## tetragonal HfO2:Ti (P42/nmc, Ti at 12.5% of cations), ε_xx = ε_yy = -2% referred to the polar phase's (001) plane, this phase's own lowest-energy orientation, one SQS realization, Hf28Ti4O64
r2SCAN+rVV10 results
remark: the tetragonal cell is distorted, and is tetragonal only on average
average QTAIM atomic charge of Ti: 2.34 e
average QTAIM atomic charge of Hf: 2.73 e
average QTAIM atomic charge of O: -1.34 e

## F on O's site in a stack of amorphous Ta2O5 between TiN(001) electrodes, 2.0 Å from the electrode's outer plane at interface 1, at a site bonded to 2 Ta + 1 Ti, 8.6×10¹³ per cm²
DFT (r2SCAN) results
remark: one site in one model; includes another atom's leaving its site; includes a wider rearrangement of the stack; not checked against measurements
defect formation energy at the electrode Fermi level, referenced to F2 and O2 molecules: 0.75 eV